Calculated properties

[HSE06] Ba2In3Sn [Cm]: density of states within about 0.2 eV of the Fermi level = 0.363 states/eV per atom
[HSE12s] InRh2Si [P4/mmm, tetragonal], keeping the MgRh2Si lattice: density of states within about 0.2 eV of the Fermi level = 0.304 states/eV per atom, mean Fermi velocity = 5.857 10⁵ m/s
[HISS] NiB (nickel monoboride) [P63/mmc, hexagonal]: density of states within about 0.2 eV of the Fermi level = 0.283 states/eV per atom, mean Fermi velocity = 7.279 10⁵ m/s
[HSE06] La2Co2AlSi [P4mm]: density of states within about 0.2 eV of the Fermi level = 0.369 states/eV per atom
[SCAN] LaAg [Pm-3m, cubic], keeping the LaIn lattice: density of states within about 0.2 eV of the Fermi level = 0.745 states/eV per atom, mean Fermi velocity = 5.702 10⁵ m/s
[HSE06] MnAl (manganese aluminum) [Pm-3m, cubic]: density of states within about 0.2 eV of the Fermi level = 0.321 states/eV per atom, spin polarisation near the Fermi level = -56.29 %, largest spin moment on one atom = 3.900 μB; vs lab value: MnAl (τ, P4/mmm): ordered moment 1.94 μB (for Mn)
[r2SCAN] PdAlSb [F-43m, cubic]: density of states within about 0.2 eV of the Fermi level = 0.255 states/eV per atom, mean Fermi velocity = 8.744 10⁵ m/s
[r2SCAN-L] B2 ruthenium monoaluminide [Pm-3m, cubic], +0.5% (110) biaxial strain: density of states within about 0.2 eV of the Fermi level = 0.820 states/eV per atom, mean Fermi velocity = 5.390 10⁵ m/s, energy relative to the unstrained cell = 0.731 meV/atom, mean in-plane stress, positive in tension = 1.965 GPa
[AM05] InBSb2 [P-4m2], +1% uniaxial strain along [100]: density of states within about 0.2 eV of the Fermi level = 0.126 states/eV per atom
[WC] Zr2CuAs4 [P-4m2, tetragonal]: density of states within about 0.2 eV of the Fermi level = 0.255 states/eV per atom
[r2SCAN] delafossite PtCoO2, under 10 GPa pressure: density of states within about 0.2 eV of the Fermi level = 0.125 states/eV per atom
[WC] IrLiIn2 [Fm-3m, cubic], keeping the IrRhIn2 lattice: density of states within about 0.2 eV of the Fermi level = 0.361 states/eV per atom, mean Fermi velocity = 9.010 10⁵ m/s